[r2SCAN meta-GGA] Zr6RhBi2(10-10) in P-62m, top layer Zr, then Bi: surface energy σ = 1.37 J m-2
[r2SCAN+rVV10] MgZnTe2(11-20) in R3m, top layer MgZnTe2, then MgZnTe2: surface energy σ = 0.42 J m-2
[r2SCAN meta-GGA] Y2MgHfO6(10-1) in P2_1/c, top layer 2 O, then O: surface energy σ = 1.64 J m-2
[r2SCAN meta-GGA] W2MnB2(201) in P4/mbm, top layer B, then W: surface energy σ = 3.14 J m-2
[r2SCAN meta-GGA] Ta6MoPt(101) in I4/mmm, top layer a half-occupied layer of Pt, then Ta: surface energy σ = 3.03 J m-2
[r2SCAN meta-GGA] Fe7Co in P4/mmm, (101) surface, ending in half a plane of Fe over 2 Fe and FeCo: surface energy σ = 2.75 J m-2
[r2SCAN meta-GGA] YMg10Ag2(010) in Fmmm, top layer a half-occupied layer of Ag, then 2 Mg: surface energy σ = 0.96 J m-2
[r2SCAN meta-GGA] NiCr2S4(20-1) in C2/m, top layer S, then Cr: surface energy σ = 0.58 J m-2
[r2SCAN meta-GGA] LaAu2GaSn(100) in P4/nmm, top layer LaAu2GaSn, then LaAu2GaSn: surface energy σ = 1.03 J m-2
[r2SCAN meta-GGA] double perovskite strontium yttrium ruthenate(10-1), top layer O, then O and O: surface energy σ = 1.33 J m-2
[r2SCAN meta-GGA] Co2Ir3(10-11) in R-3m, top layer a half-occupied layer of Ir, then Ir and Co: surface energy σ = 2.76 J m-2
[r2SCAN meta-GGA] ErPt2Si2(001) in I4/mmm, top layer a half-occupied layer of Er, then Si: surface energy σ = 1.72 J m-2
[r2SCAN+rVV10] bismuth(V) fluoride(110) in I4/m, top layer F, then F and BiF: surface energy σ = 0.15 J m-2
[r2SCAN meta-GGA] strontium dihydroxide(100) in Pnma, top layer H, then H and O: surface energy σ = 0.32 J m-2
[r2SCAN meta-GGA] SrMgAsF in P4/nmm, (101) surface, ending in As over MgF: surface energy σ = 0.79 J m-2
[r2SCAN meta-GGA] cobalt monoboride(001) in Pnma, top layer CoB, then CoB: surface energy σ = 3.37 J m-2
[r2SCAN+U] pyroxene NaGe2VO6(110), top layer GeO, then O: surface energy σ = 0.85 J m-2
[r2SCAN+U] BaNd2NiO5(100) in Immm, top layer BaNd2NiO5, then BaNd2NiO5: surface energy σ = 1.29 J m-2
[r2SCAN meta-GGA] Pd5S2(100) in C2/c, top layer a half-occupied layer of Pd, then Pd and S: surface energy σ = 0.70 J m-2
[r2SCAN meta-GGA] Zr6FeZn2(10-10) in P-62m, top layer Zr, then Zn: surface energy σ = 1.60 J m-2
[r2SCAN meta-GGA] YNiSn(001) in Pnma, top layer Y, then NiSn: surface energy σ = 1.55 J m-2
[r2SCAN meta-GGA] cesium hexafluoroaurate(V) in R-3, (10-10) surface plane, top layer F, then a half-occupied layer of F and F: surface energy σ = 0.11 J m-2
[r2SCAN meta-GGA] antiferroelectric NaCN in Pmmn, (101) surface, ending in CN over Na: surface energy σ = 0.18 J m-2
[r2SCAN meta-GGA] KCr5S8(20-1) in C2/m, top layer a half-occupied layer of K, then CrS: surface energy σ = 0.38 J m-2
[r2SCAN meta-GGA] cubic Laves phase YPt2(111), top layer a half-occupied layer of Pt, then Y: surface energy σ = 1.74 J m-2
[r2SCAN meta-GGA] HfCuSi(210) in Pnma, top layer Si, then Hf: surface energy σ = 1.83 J m-2
[r2SCAN meta-GGA] EuMoO4F(010) in P2_1/c, top layer O, then O: surface energy σ = 0.46 J m-2
[r2SCAN meta-GGA] Ca10Pt7Si3(10-11) in P6_3/mcm, top layer a half-occupied layer of Pt, then Si, Ca, CaPt, Ca, Ca, Ca, Pt, PtSi, Pt, Ca, Ca, Ca, CaPt, Ca, Si, 2 Pt and Si: surface energy σ = 1.03 J m-2
[r2SCAN meta-GGA] mercury hydroxyfluoride(010) in P2_12_12_1, top layer OF, then Hg2H2: surface energy σ = 0.22 J m-2
[r2SCAN meta-GGA] TaNiP(001) in Pnma, top layer Ta, then P: surface energy σ = 2.27 J m-2
[r2SCAN meta-GGA] strontium chromate(VI) in P2_1/c, (001) surface plane, top layer O, then 2 O: surface energy σ = 0.38 J m-2
[r2SCAN meta-GGA] SrAlB3O7 in Cmme, (221) surface, ending in half a plane of O over half a plane of O and BO: surface energy σ = 1.08 J m-2